DFT results

According to r²SCAN, the (10-10) surface of Zr6Al2P [P-62m] (6.5 Å film) has a γ_surf of 2.03 J/m2.